LaIn₃O₆ (space group Pmc2₁, no. 26) by r²SCAN → net magnetic moment μ 0.0 μ_B/atom
GdBrCl (space group P63mc), (10-15) surface by r2SCAN+rVV10 (remark: may be polar) → specific surface energy 0.5 J/m²
W₃Si₄ (space group I4/mmm, no. 139) by r²SCAN → volumetric mass density 11.46 g cm⁻³, E_coh 6.35 eV/atom, total density of states (TDOS) at EF 0.148 per eV per atom
Cu₂O(SeO₄) (space group C2/c, no. 15) by r²SCAN → maximum local magnetic moment 0.63 μ_B, magnetic polarization J 0.00 T, lowest energy among non-FM spin configurations, referenced to FM -15 meV per magnetic atom
Th₂Sc (space group I4/mmm, no. 139) by r²SCAN → net magnetic moment μ 0.0 μ_B/atom
BiCuO₂F (space group P4mm, no. 99) by r²SCAN → maximum local magnetic moment 0.59 μ_B, magnetic polarization J 0.00 T, lowest energy among non-FM spin configurations, referenced to FM -71 meV per magnetic atom
SrNi₆Al₆TiO₁₈ (space group R3̄, no. 148) by HSE06 → theoretical electronic band gap 3.7 eV
ordered Ga₀.₇₅Al₀.₂₅N (space group I4̄2m, no. 121) by HSE06 → theoretical electronic band gap 3.6 eV [experimental value: Ga0.75Al0.25N (alloy): optical gap 4.2 eV (film, nanostructure, 10 K, approximate absorption edge, waveguide layer in GaN quantum dot heterostructure, photoluminescence excitation)]
La₂ZnNiS₆ (space group P2₁/c, no. 14) by r2SCAN+rVV10 → theoretical electronic band gap 0.9 eV
BiNi₃O₆ (space group R3, no. 146) by r2SCAN+U+rVV10 → volume per atom 11 Å^3/atom
Mo3CrRh11Pt (space group Pmm2) by r²SCAN → bulk modulus 278 GPa
Li₂Mn₅Al₃ (space group R3̄m, no. 166) by r²SCAN → formation enthalpy -0.1 eV/atom
Na14Cu2Os7Ta9O48 (space group R-3) by r2SCAN+U → volumetric mass density 7.62 g cm⁻³, E_compound − E_competing phases 29 meV per atom, total density of states (TDOS) at EF 0.03 per eV per atom
Y₂ScNi₂Bi₅ (space group P4̄m2, no. 115) by r2SCAN+rVV10 → volume per atom 25 Å^3/atom
Ba₃Re₂O₉ (space group R3̄m, no. 166) by HSE06 → maximum local magnetic moment 0.34 μ_B, magnetic polarization J 0.00 T, lowest energy among non-FM spin configurations, referenced to FM -61.8 meV per magnetic atom
CaY₂Ag₂O₅ (space group P2₁/m, no. 11) by r²SCAN → theoretical electronic band gap 3.0 eV
K2TiO2S (space group Cmcm) by AFQMC on the volume (against r2SCAN+rVV10) → relative change in cell volume on going from DFT to auxiliary-field QMC 1.3 %
Ni₃Ga₂Sb₄ (space group P2₁/m, no. 11) by r2SCAN+rVV10 → volumetric mass density 7.85 g cm⁻³, E_compound − E_competing phases 37 meV per atom, E_coh 3.80 eV/atom, total density of states (TDOS) at EF 0.33 per eV per atom
Ca₂Tc₃O₈ (space group C2/m, no. 12) by HSE06 → maximum local magnetic moment 1.75 μ_B, magnetic polarization J 0.00 T, lowest energy among non-FM spin configurations, referenced to FM -68 meV per magnetic atom
CaMn3GaGe (space group P-6m2) by r²SCAN → net magnetic moment μ 0.0 μ_B/atom
BaGa₂TiO₆ (space group P1, no. 1) by r²SCAN → net magnetic moment μ 0.0 μ_B/atom
Co3Rh4Pt (space group R-3m) by r²SCAN → formation enthalpy 0.0 eV/atom
Ni2SbP (space group Pbcm) by r2SCAN+rVV10 → formation enthalpy -0.3 eV/atom
MoNi₂Cu (space group Pmmn, no. 59) by r²SCAN → volume per atom 12 Å^3/atom